First-principles data

NbHf₄S₈Te₂ in No. 156 was studied in rVV10, where its K0 equals 38 GPa.